Computed values

At the HSEsol level, the (0 1 0) monoclinic TaV$_{5}$C$_{6}$ surface in C2/m (slab thickness = 4.4 Å) shows an average DOS within approximately ±0.2 eV of the Fermi level of 0.447 states/eV per atom.
According to HSE12s, monoclinic Au$_{6}$Ag$_{2}$In in C2/m (remark: doubtful) has an average DOS within approximately ±0.2 eV of the Fermi level of 0.199 states/eV per atom.
According to WC, the (1 0 1) tetragonal Sc$_{2}$BiO$_{2}$ surface in I4/mmm (slab thickness = 7.0 Å) (remark: doubtful) has an average DOS within approximately ±0.2 eV of the Fermi level of 0.200 states/eV per atom.
At the DFT (r2SCAN) level, the (1 0 0) tetragonal WPtAu surface in P4/nmm (slab thickness = 6.9 Å) shows an average DOS within approximately ±0.2 eV of the Fermi level of 0.648 states/eV per atom.
According to DFT (r2SCAN), the (0 0 1) tetragonal Hf$_{2}$NbC$_{3}$ surface in I4/mmm (slab thickness = 13.6 Å) has an average DOS within approximately ±0.2 eV of the Fermi level of 0.185 states/eV per atom.
According to hybrid DFT (HSE06), a slab model of the (010) surface of InAuZrTe$_{3}$ (thickness: approx. 8 Å, indexing: ordered cell, substitution: Hg for outermost In) has an average DOS within approximately ±0.2 eV of the Fermi level of 0.425 states/eV per atom.
At the HISS+SOC level, a slab model of the (100) surface of SrPd$_{2}$Si$_{2}$ (approximately 8 Å thick, with Pt on the outermost Pd sites) shows an average DOS within approximately ±0.2 eV of the Fermi level of 0.324 states/eV per atom.
At the DFT (r2SCAN) level, a slab model of the (001) surface of Fe$_{2}$Pd$_{6}$Ag (thickness: approx. 8 Å, indexing: ordered cell, substitution: Mn for outermost Fe) shows an average DOS within approximately ±0.2 eV of the Fermi level of 0.529 states/eV per atom, a spin polarization ratio near the Fermi energy of -20.93 % and a maximum local spin moment of 4.410 Bohr magnetons.